Calculated properties

Ti₂N in No. 136, La dissolved, rich limits set by the pure elements or spontaneous vacancies, ignoring other compounds by optB86b-vdW on r2SCAN geometries (remark: the same calculation in r2SCAN missed its lab check; this route is in doubt) -> equilibrium Ea for Ti-vacancy-assisted diffusion from the ground-state site, Ti-rich 5.49 eV, Q (V_Ti mechanism, equilibrium, N-rich, from the most stable site) 3.31 eV
gas-phase reaction MoOF4 + Si(OSiH3)3 → MoF4 + Si(O)(OSiH3)3, second reactant: a molecular model of an E′ centre, which is a threefold Si with an unpaired electron; surface modeled: silica by ωB97M-V//ωB97X-D3(BJ) (remark: not checked against measurements; the pair has a much lower bound form, so the molecule may stay on the site instead) -> enthalpy of reaction at 298 K 38.2 kJ/mol, Gibbs free energy of reaction at 100 °C and 1 bar 23.8 kJ/mol, Gibbs free energy of reaction at 200 °C and 1 bar 20.5 kJ/mol, Gibbs free energy of reaction at 300 °C and 1 bar 17.2 kJ/mol, Gibbs free energy of reaction at 400 °C and 1 bar 13.9 kJ/mol